| Compound | Space group | Method | Formation energy [eV per atom] |
|---|---|---|---|
| Sc6ReO12 | R-3 | r²SCAN+rVV10 | -3.46 |